{"compound": "OH-terminated α-cristobalite SiO₂(101) with 4.9 OH nm⁻² as single silanols", "system": "reaction Si-O-H* + ZrCl4 → Si-O-ZrCl3* + HCl (next cycle's ligand exchange; following O-H* + SiCl4 → O-SiCl3* + HCl and then O-SiCl3* + H2O → O-SiCl2(OH)* + HCl and then O-SiCl2(OH)* + H2O → O-SiCl(OH)2* + HCl and then O-SiCl(OH)2* + H2O → O-Si(OH)3* + HCl; the grafted Si is bonded to one O of the surface), lateral cell size 1.63 nm²", "method": "transition-state theory on HSE06-D3(BJ)//r2SCAN+rVV10 with a ωB97M-V cluster correction", "remark": "r2SCAN+rVV10 missed its lab check on barriers", "log10 of the rate constant (s⁻¹) for reaction from the adsorbed state at 100 °C": 1.5, "log10 of the rate constant (s⁻¹) for reaction from the adsorbed state at 200 °C": 4.0, "log10 of the rate constant (s⁻¹) for reaction from the adsorbed state at 300 °C": 5.6, "log10 of the rate constant (s⁻¹) for reaction from the adsorbed state at 400 °C": 6.7}
{"compound": "β-Si₃N₄(0001) terminated with 6.0 NH₂ and 6.0 NH groups per nm²", "system": "reaction Ta-N-H* + AlMe3 → Ta-N-AlMe2* + CH4 (next cycle's ligand exchange; following N-H* + TaCl5 → N-TaCl4* + HCl and then N-TaCl4* + NH3 → N-TaCl3(NH2)* + HCl and then N-TaCl3(NH2)* + NH3 → N-TaCl2(NH2)2* + HCl and then N-TaCl2(NH2)2* + NH3 → N-TaCl(NH2)3* + HCl and then N-TaCl(NH2)3* + NH3 → N-Ta(NH2)4* + HCl; the grafted Ta is bonded to one NH of the surface), lateral cell size 1.50 nm²", "method": "transition-state theory on HSE06-D3(BJ)//r2SCAN+rVV10", "remark": "r2SCAN+rVV10 missed its lab check on barriers; this method's largest rise lies between other states", "log k (k in s⁻¹) for crossing the barrier from an intermediate, 100 °C": -1.4, "log k (k in s⁻¹) for crossing the barrier from an intermediate, 200 °C": 1.7, "log k (k in s⁻¹) for crossing the barrier from an intermediate, 300 °C": 3.7, "log k (k in s⁻¹) for crossing the barrier from an intermediate, 400 °C": 5.1}